At the PBE level, GeSi3C6 (Cm) shows a volume of 9.9 Å³/atom. According to vdW-DF, tin platinum sulfide (Sn3PtS8) (R-3m) (biaxial ε_∥ = -0.8%, (0001) plane) has a volume of 24.8 Å³/atom.